{"compound": "HfTa3N6", "space_group": "P21/m", "system": "dilute O dopant", "method": "r²SCAN", "solution energy of O on the N site [eV]": -3.53, "N-site substitutional solution enthalpy of O at solute saturation [eV]": 0.91, "change in supercell volume on replacing one nitrogen atom with oxygen [Å3]": -0.2}
{"compound": "Zr5N6", "space_group": "C2/m", "system": "dilute O dopant", "method": "r²SCAN", "solution energy of O on the N site [eV]": -3.35, "N-site substitutional solution enthalpy of O at solute saturation [eV]": 0.86, "change in supercell volume on replacing one nitrogen atom with oxygen [Å3]": -0.4}
{"compound": "Sc3Ti3N5", "space_group": "C2/m", "system": "dilute O dopant", "method": "r²SCAN", "solution energy of O on the N site [eV]": -6.38, "N-site substitutional solution enthalpy of O at solute saturation [eV]": 0.13, "change in supercell volume on replacing one nitrogen atom with oxygen [Å3]": -1.1}
{"compound": "Tb5ZrN6", "space_group": "C2/m", "system": "dilute O dopant", "method": "r²SCAN", "solution energy of O on the N site [eV]": -6.64, "N-site substitutional solution enthalpy of O at solute saturation [eV]": 0.23, "change in supercell volume on replacing one nitrogen atom with oxygen [Å3]": -1.2}
{"compound": "Sc4Ti3N5", "space_group": "P63/mmc", "system": "dilute O solute", "method": "r²SCAN", "solution energy of O on the N site [eV]": -7.42, "N-site substitutional solution enthalpy of O at solute saturation [eV]": -0.41, "change in supercell volume on replacing one nitrogen atom with oxygen [Å3]": -1.6}
{"compound": "Zr4N5", "space_group": "C2/m", "system": "dilute O solute", "method": "r²SCAN", "solution energy of O on the N site [eV]": -3.55, "N-site substitutional solution enthalpy of O at solute saturation [eV]": 0.66, "change in supercell volume on replacing one nitrogen atom with oxygen [Å3]": -0.8}